Computed values

At the r²SCAN level, tetragonal Co4Cu3 [I4/mmm] (-3% [100] uniaxial strain) shows a DOS near EF (about ±0.2 eV) of 0.644 states/eV per atom, a spin polarisation near the Fermi level of -60.44 % and a maximum site-projected spin moment of 1.793 Bohr magnetons. At the DD-RSH-CAM level, rhombohedral YCuF6 [R-3] shows a net spin moment of 0.2 μB per atom. At the SevenNet-l3i5 (machine-learned potential) level, tetragonal Fe3Al4 [I4/mmm] shows an atomic volume of 13 Å^3/atom. At the LDA level, orthorhombic CS2 [Cmce] shows a calculated band gap of 3.2 eV.